orthorhombic B1 Cu1 Ti1 [Cmcm] (-1.5% (001) biaxial strain) was studied in HSE06, where its volume equals 10.6 Å³/atom.
trigonal Ag1 In1 Ni2 Sb1 [P3m1] was studied in MS-PBEl, where its formation energy equals -0.14 eV/atom.
Within vdW-DF2, orthorhombic Hg1 Mn3 S1 Te3 [Amm2] (remark: not the ground state) is found to have a magnetic moment of 1.81 μB/atom.
Within PET-OMat-S (machine-learned potential), orthorhombic C4 Hf1 V3 [Pmm2] is found to have a volume of 12.5 Å³/atom.
Within optB86b-vdW, orthorhombic YInO3 (yttrium indate) [Pnma] is found to have a hole mass (harmonic mean over directions) of 1.197 m_e.
tetragonal Ni1 Pd2 Sn1 [P4/mmm] was studied in PBEsol, where its volume equals 14.7 Å³/atom.
Within TASK, Mg2KInS4 [I-42m] is found to have a calculated smallest direct gap of 4.491 eV.
AgSn2Bi3 [Cc] was studied in HISS, where its volume equals 36.7 Å³/atom.